Computed values

We ran rev-vdW-DF2 on Ru(0001): cyclo[C(C)CHCHCHCH]* → cyclo[C(C)CCHCHCH]* + H* (remark: this method missed its lab check) and found that its ETS − EIS, with the adsorbed reactant as initial state is 0.84 eV.